Simulation summary

Q: What does LAK on r2SCAN geometries give for an In atom (bonded to 7 O at 2.14 to 2.43 Å) in amorphous In-Ga oxide (In:Ga = 1:2) (defect-free, quenched sample 3) (remark: such values missed their lab check, which had only other elements; a learned potential made the glass; the sign means little, as η is near 1)?
A: The quadrupole coupling C_Q of ¹¹⁵In is 107 MHz.

Task: estimate the rev-vdW-DF2//r2SCAN+rVV10 result for SiMe4 adsorbed on bare MgO(100) (adsorbed without dissociation, 0.71/nm²) (remark: not checked against measurements).
Answer: adsorption energy (negative if bound) -0.32 eV

Q: What does r2SCAN+rVV10 give for the band of the antisymmetric Mo-F stretch of F bonded to Mo (one mode per cell) at the reacting site after the step MoF6 → MoF5* + F* on bare α-Al2O3(0001) (1.4 nm² cell) (remark: the product may have lower forms; less sure, as it couples to atoms that were held)?
A: The share of the named motion in the band is 61 %.

Task: estimate the HSE06 result for migration of the Cr interstitial in rhombohedral AlLaO$_{3}$ (#167) (path: the lowest for long-range travel, charge +2) (remark: rough, as the host's stress is far from linear; a rival form or path lies close; not checked against measurements).
Answer: migration volume (positive if pressure raises the barrier) 4.6 Å³

Q: What does r2SCAN ΔSCF on r2SCAN+rVV10 geometries give for a C atom (bonded to 3 H and C; one of 6 alike) of intact adsorbed 2,2,6,6-tetramethyl-3,5-heptanedione (enol) on bare Ru(0001) slab (surface coverage 0.63 nm⁻²) (remark: not checked against measurements)?
A: The core-level C 1s binding-energy shift (relative to C bonded to 3 H and C in gaseous Hthd, a mean over 6 such atoms, after adding the adsorbate-free surface's work function) is -1.33 eV, the initial-state part of the C 1s shift (relative to C bonded to 3 H and C in gaseous Hthd, a mean over 6 such atoms, after adding the adsorbate-free surface's work function) is 1.10 eV and the final-state (screening) part of the C 1s shift (relative to C bonded to 3 H and C in gaseous Hthd, a mean over 6 such atoms, after adding the adsorbate-free surface's work function) is -2.43 eV.

Q: What does r2SCAN+rVV10//rev-vdW-DF2 give for the reaction Al(CH3CH(CH2)CH3)3* + Ni(tmeda)Cl2* → Al(CH3CH(CH2)CH3)3Cl* + Ni(tmeda)Cl* on Al-terminated NiAl(100) (tmeda: tetramethylethylenediamine) (remark: the same calculation in rev-vdW-DF2 missed its lab check; only an estimate, as no saddle converged)?
A: The activation barrier from the separately adsorbed reactants is 1.68 eV.

Q: What does r2SCAN+rVV10 give for a free-standing (111) slab of polar orthorhombic (Pca21) HfO$_{2}$ with 3 cation layers (P ∥ c, 4 × (O → 2 F) per face, 45 Å² cell) (remark: not checked against measurements; it may have no barrier to the lower form; only metastable)?
A: The mean bond length of F bound to 2 cations (inside the film) is 2.14 Å and the mean Bader charge of F bound to 2 cations (inside the film) is -0.79 e.

Q: What does PBEsol give for the Pd monomer at an A step (square microfacet) on Cu(111) (remark: the same calculation in r2SCAN+rVV10 missed its lab check on metal adatoms)?
A: The adsorption energy at the step's foot, from the free atom (negative if bound) is -4.412 eV.

Task: estimate the r2SCAN-D4/SMD//B3LYP-D4 result for NH$_{3}$-facilitated water attack on cluster-modeled SiO$_{2}$ (Si(OSiH$_{3}$)$_{3}$-OSiH$_{3}$) with Si-O bond rupture in an aqueous medium (3 additional explicit water molecules, 1 M etchant, associative mechanism) (remark: this method missed its lab check).
Answer: Gibbs energy barrier at 25 °C (largest rise from the reactants or any minimum reached first) 67.5 kJ/mol and log10 of the Eyring rate per bond in s⁻¹ (25 °C, 1 mol/L of etchant) 1.0

Task: estimate the ωB97M-V/SMD//B3LYP-D4 result for the third transition state in the aqueous cleavage of the Mo-O bond of MoO2(OH)-OMoO2OH (a cluster model of MoO3) by two HF (3 further explicit waters, etchant at 1 mol/L, its parts already together, a path on which the metal first binds the new group; at this point: Mo-O breaks).
Answer: intrinsic atomic orbital charge on the central Mo 2.00 e and intrinsic atomic orbital charge on the leaving O -0.61 e

Task: estimate the ωB97M-V//r2SCAN+rVV10 result for the ligand transfer F* + TiCl4 → Cl* + TiFCl3, which hands Cl to a top Ga atom (originally bonded to 3 F and 2 O) on fluorinated β-Ga2O3(010), with 11.6 F per nm² (1.37 nm² cell) (remark: not checked against measurements; the surface is metastable, as it has a lower form).
Answer: energy of the most strongly bound state found (relative to the separated reactants) -2.04 eV and reaction energy (from the most strongly bound state found to the separated products) 1.41 eV

Task: estimate the PBE0-D3(BJ) on r2SCAN+rVV10 geometries result for the reaction Se-Se + HCl → Se-Cl + H-Se of one molecule with one Se-Se bond in a-GeSe$_{2}$ (at one typical 2.35 Å bond, attacked Se bonded to 1 Se and 1 Ge, leaving Se bonded to 1 Se and 1 Ge at 96° to the bond) (remark: not checked against measurements; a learned potential made the glass).
Answer: energy of the molecule beside the bond before it reacts (relative to the free gas and the empty glass) -0.29 eV

Task: estimate the r2SCAN+rVV10 result for the reaction Na-O + HF → Na-F + H-O of one molecule with one Na-O bond in a-Na$_{2}$Si$_{2}$O$_{5}$ (for cleavage of one typical Na–O bond of length 2.23 Å, Na center bound to 5 O, departing O bound to 1 Si and 3 Na, angles at O of 97°, 97° and 134° to the bond) (remark: a learned potential made the glass).
Answer: calculated gap of the cell at Γ (before the molecule comes) 4.21 eV

Q: What does rev-vdW-DF2 give for a layer of atomic H on the stepped Rh(211) surface (15.5 H atoms/nm²) (remark: this method missed its lab check on pure metals)?
A: The mean adsorption energy per H atom (H taken from gaseous ½ H2, negative if exothermic) is -0.48 eV.

Q: What does HISS give for an As dangling bond (backed by one Al, one Ga and one In) near the interface of Al$_{2}$O$_{3}$ on As-terminated In$_{0.5}$Ga$_{0.5}$As(001) (1.0 Å into the In0.5Ga0.5As from interface 2, the lower As-terminated (001) face of In0.5Ga0.5As against Al2O3, total charge 0, reaction: As• + H2S → As-SH + H) (remark: one path at one site in one model; the released atom ends up bonded, not free; an end point may not be fully relaxed; the end is hardly a minimum; the path dips below its start; not checked against measurements)?
A: The reaction energy (final less initial state) is -0.13 eV.

Q: What does r2SCAN+rVV10 give for the reaction O-Ti(OEt)3* + H → O-Ti(OEt)2* + EtOH (ligand's removal by a hydrogen atom; following O-H* + Ti(OEt)4 → O-Ti(OEt)3* + EtOH; the grafted Ti is bonded to one O of the surface) on OH-terminated α-cristobalite SiO$_{2}$(101) with 4.9 OH nm⁻² as single silanols (in-plane supercell area of 1.63 nm²)?
A: The highest occupied level of the slab (after the step, with any gaseous product gone, relative to vacuum) is -3.63 eV, the lowest unoccupied level of the slab (after the step, with any gaseous product gone, relative to vacuum) is -2.04 eV and the change in the cell's outward dipole (after the step, with any gaseous product gone, from the surface before the step) is -0.33 e Å.